DFT results

| Formula | Space group | Case | Theory | Remark | ΔH relative to I4/mmm [meV atom⁻¹] |
|---|---|---|---|---|---|
| HgI | Pm-3m, no. 221 | at 0.5 GPa | MACE-MPA-0 (machine-learned potential) | doubtful: it includes the strain energy of another functional's geometry | 288.4 |